Within r²SCAN + SOC, n-type carriers in BiSbTe₃ (P2/m, No. 10) (remark: The undoped crystal's own electrons and holes change the coefficient by 10 μV/K or more up to 10¹⁹ per cm³ at 300 K, up to 10¹⁹ at 600 K and up to 10²⁰ at 900 K, and the second set's often at heavier doping and lower temperature too. Those values, of which some even have their sign reversed, hang on the gap, and on giving electrons and holes the same relaxation time. r2SCAN usually makes a gap too narrow. HSE06 gives these bands a gap of 0.12 eV) is found to have a Seebeck coefficient at 300 K and a carrier concentration of 1e+18 cm⁻³ of -15 μV K⁻¹.